Computed values

Formula, Space group, System, Functional, Result
hexagonal Hf5Sc, "P-62m, no. 189", at 4 GPa, PBE, density of states within about 0.2 eV of the Fermi energy 0.635 states/eV per atom
rhombohedral AlYO3, "R-3c, no. 167", -, HSE06, calculated min. direct gap 6.864 eV